rVV10 predicts that tetragonal lead(II) oxide (I4/m) (remark: without LO-TO splitting) has a highest phonon wavenumber at q = 0 (without LO–TO splitting) of 474 1/cm.
SevenNet-l3i5 (machine-learned potential) predicts that rhombohedral LuLaN2 (R-3m) (remark: without LO-TO splitting) has a highest phonon wavenumber at q = 0 (without LO–TO splitting) of 525 1/cm.
PBEsol gives rhombohedral PbMnF6 (R-3) a D_calc of 5.109 g/cm^3, an average nearest-neighbor distance ⟨dNN⟩ of 1.891 Å, a lattice parameter a of 5.373 Å, a length of lattice vector c of 14.67 Å and a mean distance d_avg of the 6 nearest atoms from the Mn site of 1.811 Å.
r2SCAN predicts that tetragonal Mg2Sc2Pd (I4/mmm) (remark: without LO-TO splitting) has a highest phonon wavenumber at q = 0 (without LO–TO splitting) of 272 1/cm.
PBEsol gives MgGeZn3O5 (Imm2) a heat of formation of -1.54 eV per atom.
LAK predicts that tetragonal zirconium germanate (I41/amd) has a conduction-band effective mass of 0.68 m_0.
LDA gives orthorhombic Mg2ZrO4 (Imma) a calculated minimum direct energy gap of 3.694 eV.
HSE06 gives orthorhombic Al2Cu (Pmmm) a calculated bandgap of 0.00 eV. Experimentally, Al2Cu (Al2Cu type, I4/mcm) has a band gap of 0 eV (a metal, no gap).
r2SCAN gives monoclinic ordered AuGaPSb0.5As0.5 (P2) a density of states within about 0.2 eV of the Fermi energy of 0.306 states/eV per atom.
LC-ωPBE gives trigonal B2NP (P3m1) (+1.5% biaxial strain in the (11-20) plane) a calculated bandgap of 5.86 eV.
SevenNet-0 (machine-learned potential) gives tetragonal Ba2InO3F (P4/nmm) a lowest zone-center optical phonon frequency (negative if imaginary) of 35.03 1/cm.
r2SCAN+rVV10 predicts that rhombohedral Sn2HfSiO6 (R3) (-3% biaxial strain in the (0001) plane) has an E_strain of 23.66 meV atom⁻¹ and a mean in-plane stress (negative in compression) of -8.630 GPa.
LDA predicts that trigonal CrGa2S4 (P-3m1) (+1.5% biaxial strain in the (0001) plane) has a total magnetic moment per atom of 0.48 Bohr magnetons per atom.
HSE06 predicts that hexagonal V4GaSnC2 (P-6m2) (on the lattice of V4GaGeC2) (remark: without LO-TO splitting) has a highest phonon wavenumber at q = 0 (without LO–TO splitting) of 732 1/cm.
PBEsol predicts that monoclinic KZrO3 (C2/m) has a lowest zone-center optical phonon frequency (negative if imaginary) of 93.66 1/cm, an ε∞ (isotropic average) of 3.961 and a n_avg (long-wavelength limit, mean over directions) of 1.990.
MACE-MPA-0 (machine-learned potential) gives trigonal SrPtTeO6 (P312) (-1.5% biaxial strain in the (0001) plane) an E_strain of 4.931 meV atom⁻¹ and a mean in-plane stress (negative in compression) of -3.603 GPa.